* YCuS2(11-20) [#156], 3.9-Å-thick slab: MS1 ionization potential (IP) 4.84 eV
* C2N2H5Cl [#36], 2D slab, number of layers: 3: rSCAN (remark: doubtful) ionization potential (IP) 7.75 eV